Computed values

When a Ga atom (neighbours O at 1.85, 1.88, 1.90 and 1.96 Å; nearest metal Ga at 2.99 Å; 3.76 Å from the defect) at an O vacancy (charge +1; the missing O was bonded to 3 Ga; nearest metals Ga at 1.7 Å, Ga at 1.7 Å, Ga at 1.8 Å, Ga at 3.7 Å and Ga at 3.7 Å) in amorphous form of Ga₂O₃ is calculated with LAK on r²SCAN geometries (remark: not checked against measurements; a learned potential made the glass; the isotropic part lacks core polarization; this form is never the stable one in HSE06), the isotropic ⁶⁹Ga hyperfine coupling is 105 MHz, the principal ⁶⁹Ga hyperfine value (smallest in size) is 100 MHz, the principal ⁶⁹Ga hyperfine value (middle in size) is 101 MHz and the principal ⁶⁹Ga hyperfine value (largest in size) is 113 MHz. We ran DFT-r2SCAN on a Ga atom (neighbours O at 1.86, 1.87, 1.87 and 1.88 Å; nearest metal Ga at 3.04 Å; 2.17 Å from the defect) at an O vacancy holding one H (charge 0; as H on metal; the missing O was bonded to 3 Ga; nearest metals Ga at 1.7 Å, Ga at 1.9 Å, Ga at 2.2 Å, In at 3.1 Å and Ga at 3.4 Å) in non-crystalline In-Ga oxide of metal composition In:Ga = 1:5 (remark: not checked against measurements; a learned potential made the glass; this method's Ga and In couplings were 30 to 70% too small in two measured radicals; the isotropic part lacks core polarization; this form is never the stable one in HSE06) and found that its isotropic ⁶⁹Ga hyperfine coupling is 43.0 MHz, its principal ⁶⁹Ga hyperfine value (smallest in size) is 42.5 MHz, its principal ⁶⁹Ga hyperfine value (middle in size) is 43.1 MHz and its principal ⁶⁹Ga hyperfine value (largest in size) is 43.4 MHz. We ran HSE06 on r²SCAN geometries on a Ga atom (neighbours O at 1.84, 1.87, 1.88 and 1.94 Å; nearest metal Zn at 3.05 Å; 3.89 Å from the defect) at an O vacancy (charge +1; the missing O was bonded to 2 Ga and 1 Zn; nearest metals Ga at 1.8 Å, Ga at 1.8 Å, Zn at 2.1 Å, Zn at 2.9 Å and Zn at 3.6 Å) in a-InGaZnO₄ (low density, 5.24 g/cc) (remark: not checked against measurements; a learned potential made the glass; the structure isn't a minimum in HSE06; this method's Ga and In couplings were 30 to 70% too small in two measured radicals; the isotropic part lacks core polarization; this form is never the stable one in HSE06) and found that its isotropic ⁶⁹Ga hyperfine coupling is 77.4 MHz, its principal ⁶⁹Ga hyperfine value (smallest in size) is 74.1 MHz, its principal ⁶⁹Ga hyperfine value (middle in size) is 74.5 MHz and its principal ⁶⁹Ga hyperfine value (largest in size) is 83.7 MHz. When a Ga atom (neighbours O at 1.82, 1.83, 1.84 and 1.87 Å; nearest metal Ga at 3.08 Å; 4.81 Å from the defect) at an O vacancy (charge +1; the missing O was bonded to 2 Ga and 1 Zn; nearest metals Ga at 1.8 Å, Zn at 2.0 Å, Ga at 2.7 Å, Ga at 3.2 Å and Ga at 3.7 Å) in non-crystalline Ga-Zn oxide of metal composition Ga:Zn = 5:1 is calculated with DFT-r2SCAN (remark: not checked against measurements; a learned potential made the glass; this method's Ga and In couplings were 30 to 70% too small in two measured radicals; the isotropic part lacks core polarization; this form is never the stable one in HSE06), the isotropic ⁶⁹Ga hyperfine coupling is 61.3 MHz, the principal ⁶⁹Ga hyperfine value (smallest in size) is 59.4 MHz, the principal ⁶⁹Ga hyperfine value (middle in size) is 59.9 MHz and the principal ⁶⁹Ga hyperfine value (largest in size) is 64.7 MHz. We ran DFT-r2SCAN on a Ga atom (neighbours O at 1.84, 1.85, 1.88 and 1.94 Å; nearest metal Ga at 2.75 Å; 2.06 Å from the defect) at an O vacancy (charge +1; the missing O was bonded to 3 Ga; nearest metals Ga at 1.9 Å, Ga at 2.1 Å, Ga at 2.4 Å, Ga at 2.8 Å and Zn at 3.1 Å) in amorphous Ga-Zn oxide (Ga:Zn = 2:1) (remark: not checked against measurements; a learned potential made the glass; this method's Ga and In couplings were 30 to 70% too small in two measured radicals; the isotropic part lacks core polarization; this form is never the stable one in HSE06) and found that its isotropic ⁶⁹Ga hyperfine coupling is 146 MHz, its principal ⁶⁹Ga hyperfine value (smallest in size) is 131 MHz, its principal ⁶⁹Ga hyperfine value (middle in size) is 134 MHz and its principal ⁶⁹Ga hyperfine value (largest in size) is 172 MHz. When a Ga atom (neighbours O at 1.84, 1.85, 1.89 and 1.89 Å; nearest metal Zn at 2.76 Å; 3.62 Å from the defect) at interstitial H (charge 0; as H on metal; nearest metals Zn at 1.8 Å, Zn at 1.9 Å, Zn at 3.0 Å, Ga at 3.2 Å and Zn at 3.3 Å) in amorphous Ga-Zn oxide (Ga:Zn = 1:1) is calculated with LAK on r²SCAN geometries (remark: a learned potential made the glass; the structure isn't a minimum in HSE06; the isotropic part lacks core polarization; this form is never the stable one in HSE06), the isotropic ⁶⁹Ga hyperfine coupling is -24.2 MHz, the principal ⁶⁹Ga hyperfine value (smallest in size) is -22.7 MHz, the principal ⁶⁹Ga hyperfine value (middle in size) is -24.4 MHz and the principal ⁶⁹Ga hyperfine value (largest in size) is -25.4 MHz. When a Ga atom (neighbours O at 1.84, 1.90 and 1.92 Å; H at 1.57 Å; nearest metal Zn at 2.81 Å; 1.57 Å from the defect) at an O vacancy holding one H (charge 0; as H on metal; the missing O was bonded to 1 Ga and 2 Zn; nearest metals Ga at 1.6 Å, Zn at 2.1 Å, Zn at 2.9 Å, Zn at 3.1 Å and Zn at 3.5 Å) in non-crystalline Ga-Zn oxide of metal composition Ga:Zn = 1:5 is calculated with LAK on r²SCAN geometries (remark: not checked against measurements; a learned potential made the glass; the isotropic part lacks core polarization; this form is never the stable one in HSE06), the isotropic ⁶⁹Ga hyperfine coupling is 26.4 MHz, the principal ⁶⁹Ga hyperfine value (smallest in size) is 22.6 MHz, the principal ⁶⁹Ga hyperfine value (middle in size) is 22.9 MHz and the principal ⁶⁹Ga hyperfine value (largest in size) is 33.8 MHz. We ran DFT-r2SCAN on a Ga atom (neighbours O at 1.83, 1.84 and 1.86 Å; nearest metal Ga at 3.09 Å; 1.74 Å from the defect) at an O vacancy (charge +1; the missing O was bonded to 1 In and 2 Ga; nearest metals Ga at 1.7 Å, In at 1.9 Å, Ga at 2.5 Å, Ga at 3.3 Å and In at 3.4 Å) in non-crystalline In-Ga oxide of metal composition In:Ga = 1:1 (remark: not checked against measurements; a learned potential made the glass; this method's Ga and In couplings were 30 to 70% too small in two measured radicals; the isotropic part lacks core polarization; this form is never the stable one in HSE06) and found that its isotropic ⁶⁹Ga hyperfine coupling is 802 MHz, its principal ⁶⁹Ga hyperfine value (smallest in size) is 749 MHz, its principal ⁶⁹Ga hyperfine value (middle in size) is 752 MHz and its principal ⁶⁹Ga hyperfine value (largest in size) is 906 MHz. When a Ga atom (neighbours O at 1.80, 1.83 and 1.84 Å; nearest metal Zn at 3.08 Å; 1.89 Å from the defect) at an O vacancy (charge +1; the missing O was bonded to 2 Ga and 1 Zn; nearest metals Ga at 1.6 Å, Ga at 1.9 Å, Zn at 2.1 Å, Zn at 3.0 Å and In at 3.2 Å) in amorphous multicomponent oxide with In, Ga and Zn cations in a mole ratio of 2:1:2 is calculated with HSE06 on r²SCAN geometries (remark: not checked against measurements; a learned potential made the glass; this method's Ga and In couplings were 30 to 70% too small in two measured radicals; the isotropic part lacks core polarization; this form is never the stable one in HSE06), the isotropic ⁶⁹Ga hyperfine coupling is 298 MHz, the principal ⁶⁹Ga hyperfine value (smallest in size) is 266 MHz, the principal ⁶⁹Ga hyperfine value (middle in size) is 268 MHz and the principal ⁶⁹Ga hyperfine value (largest in size) is 360 MHz. When a Ga atom (neighbours O at 1.85, 1.87, 1.89, 2.00 and 2.17 Å; nearest metal Ga at 2.92 Å; 4.64 Å from the defect) at an O vacancy (charge +1; the missing O was bonded to 1 In, 2 Ga and 1 Zn; nearest metals Ga at 1.8 Å, In at 2.3 Å, Zn at 2.7 Å, Ga at 2.8 Å and Zn at 3.2 Å) in amorphous In-Ga-Zn oxide (In:Ga:Zn = 1:4:1) is calculated with DFT-r2SCAN (remark: not checked against measurements; a learned potential made the glass; this method's Ga and In couplings were 30 to 70% too small in two measured radicals; the isotropic part lacks core polarization; this form is never the stable one in HSE06), the isotropic ⁶⁹Ga hyperfine coupling is 146 MHz, the principal ⁶⁹Ga hyperfine value (smallest in size) is 142 MHz, the principal ⁶⁹Ga hyperfine value (middle in size) is 142 MHz and the principal ⁶⁹Ga hyperfine value (largest in size) is 153 MHz. When a Ga atom (neighbours O at 1.88, 1.92, 1.93 and 1.96 Å; nearest metal Ga at 2.87 Å; 1.7 Å from the defect) at an O vacancy (charge +1; the missing O was bonded to 2 Ga and 1 Zn; nearest metals Ga at 1.7 Å, Ga at 1.7 Å, Zn at 2.6 Å, Ga at 3.3 Å and Zn at 3.5 Å) in amorphous In-Ga-Zn oxide (In:Ga:Zn = 1:3:2) is calculated with LAK on r²SCAN geometries (remark: not checked against measurements; a learned potential made the glass; the isotropic part lacks core polarization; this form is never the stable one in HSE06), the isotropic ⁶⁹Ga hyperfine coupling is 299 MHz, the principal ⁶⁹Ga hyperfine value (smallest in size) is 276 MHz, the principal ⁶⁹Ga hyperfine value (middle in size) is 280 MHz and the principal ⁶⁹Ga hyperfine value (largest in size) is 340 MHz. When a Ga atom (neighbours O at 1.80, 1.90, 1.96 and 2.24 Å; nearest metal Ga at 2.68 Å; 1.64 Å from the defect) with the most spin in its sphere at an O vacancy (charge +1; the missing O was bonded to 3 Ga; nearest metals Ga at 1.6 Å, Ga at 1.9 Å, Ga at 2.2 Å, In at 3.2 Å and Ga at 3.7 Å) in non-crystalline In-Ga oxide of metal composition In:Ga = 1:2 is calculated with HSE06 on r²SCAN geometries (remark: not checked against measurements; a learned potential made the glass; this method's Ga and In couplings were 30 to 70% too small in two measured radicals; the isotropic part lacks core polarization; this form is never the stable one in HSE06), the isotropic ⁶⁹Ga hyperfine coupling is 1526 MHz, the principal ⁶⁹Ga hyperfine value (smallest in size) is 1466 MHz, the principal ⁶⁹Ga hyperfine value (middle in size) is 1467 MHz and the principal ⁶⁹Ga hyperfine value (largest in size) is 1645 MHz.